r2SCAN+D3(BJ) run on rhombohedral Hf3 N5 Nb1 Ti1 (R3m, rhombohedral) (remark: doubtful) finished: density of states within about 0.4 eV of the Fermi level = 0.362 states/eV per atom
DFT (r2SCAN) run on tetragonal Mg1 Pd5 Zn2 (I4/mmm, tetragonal), neutral Zn_Mg center, calculated in a cell of 32 atoms finished: density of states within about 0.4 eV of the Fermi level = 0.245 states/eV per atom
DFT-PBEsol run on tetragonal Co1 Pd1 Pt2 (P4/mmm, tetragonal), Au_Pd center, 1/8 substitution finished: density of states within about 0.4 eV of the Fermi level = 1.126 states/eV per atom, spin polarisation near the Fermi level = -26.54 %, largest spin moment on one atom = 2.017 μB
MVS run on Pt2CuAl (P4/mmm), Ge substituting for Cu, 1 in 8 finished: density of states within about 0.4 eV of the Fermi level = 0.218 states/eV per atom